Computed values

rhombohedral bismuth(III) selenide, Co at the Bi position (Co_{Bi}) | DFT-HSE06 (remark: this charge state isn't settled) | d_min(Co–Se), q = -1: 2.50 Å | distance of the Co atom from the lattice site, charge -1: 0.38 Å